First-principles data

Q: What does MACE-MPA-0 (machine-learned potential) give for MoIr2Al in P4/mmm, no. 123?
A: The volume is 14 Å³ per atom.